With DFT (r2SCAN), we obtain for BaMgAg2Ga [Imm2] a volume-normalized absorption cross section of a small nanosphere in water (400–700 nm) of 25 μm²/μm³ and a volume-normalized absorption cross section of a small nanosphere in water (700–1350 nm) of 4.2 μm²/μm³.